DFT results

DFT-PBEsol gives tetragonal ordered Cs₀.₅Rb₀.₅Cl (#123) an isotropic shear modulus μ (Hill approximation) of 11.22 GPa, an isotropic Young's modulus in the Voigt–Reuss–Hill (VRH) scheme of 28.21 GPa, a c11 of 33.53 GPa, a c12 of 15.64 GPa and a c13 of 8.81 GPa.